According to DFT (r2SCAN), Ir3Co in I4/mmm has a mean energy for a set of vacant lattice sites of 2.09 eV.
According to DFT (r2SCAN), A15 InNb3 has a mean energy for a set of vacant lattice sites of 2.25 eV.
According to DFT (r2SCAN), ReGe2 in C2/m has a mean energy for a set of vacant lattice sites of 2.51 eV.
At the DFT (r2SCAN) level, Nb2ScSi2 in P4/mbm shows a mean energy for a set of vacant lattice sites of 2.98 eV.